First-principles data

bare Ru(0001) slab, reaction Hf(NMe2)4 → C8H23HfN4* + H* (by C-H scission; Hf(NMe2)4 = tetrakis(dimethylamido)hafnium) at a full inhibitor layer of ethanol (bound by EtOH → C2H5O* + ½ H2; 5.7 per nm²), 1.57 nm² cell | r2SCAN+rVV10 (remark: the inhibitors move aside, over an unknown barrier) | reacting C-H distance at the transition state 1.66 Å | reacting H-Ru distance at the transition state 1.77 Å | reacting C-Ru distance at the transition state 2.44 Å
bare W(110) slab, reaction HfCp(NMe2)3 → C11H22HfN3* + H* (by C-H scission; HfCp(NMe2)3 = (cyclopentadienyl)tris(dimethylamido)hafnium) at a full inhibitor layer of acetic acid (bound by AcOH → C2H3O2* + ½ H2; 7.4 per nm²), less one molecule per cell,, 1.48 nm² cell | r2SCAN+rVV10 | reacting C-H distance at the transition state 1.93 Å | reacting H-W distance at the transition state 1.93 Å | reacting C-W distance at the transition state 3.75 Å
bare Pt(111) slab, reaction Hf(NMe2)4 → C8H23HfN4* + H* (by C-H scission; Hf(NMe2)4 = tetrakis(dimethylamido)hafnium) at a full inhibitor layer of trimethoxy(propyl)silane (bound by Si(nPr)(OMe)3 → SiC6H15O3* + ½ H2; 1.8 per nm²), less one molecule per cell,, 1.67 nm² cell | r2SCAN+rVV10 | reacting C-H distance at the transition state 1.46 Å | reacting H-Pt distance at the transition state 2.15 Å | reacting C-Pt distance at the transition state 2.88 Å
bare Cu(111) slab, reaction Hf(NMe2)4 → C8H23HfN4* + H* (by C-H scission; Hf(NMe2)4 = tetrakis(dimethylamido)hafnium) at a full inhibitor layer of methanesulfonic acid (bound by MeSO3H → CH3SO3* + ½ H2; 5.4 per nm²), 1.48 nm² cell | r2SCAN+rVV10 (remark: an inhibitor lifts off the surface, over an unknown barrier; an unconfirmed saddle; includes a rearrangement of the surface; the inhibitors move aside, over an unknown barrier; the reference layer relaxed to a lower form) | reacting C-H distance at the transition state 1.50 Å | reacting H-Cu distance at the transition state 1.82 Å | reacting C-Cu distance at the transition state 3.38 Å
bare Mo(110), reaction Hf(NMe2)4 → C8H23HfN4* + H* (by C-H scission; Hf(NMe2)4 = tetrakis(dimethylamido)hafnium) at a full inhibitor layer of acetylacetone (enol) (bound by Hacac → C5H7O2* + ½ H2; 3.3 per nm²), 1.54 nm² cell | r2SCAN+rVV10 | reacting C-H distance at the transition state 1.83 Å | reacting H-Mo distance at the transition state 1.98 Å | reacting C-Mo distance at the transition state 3.35 Å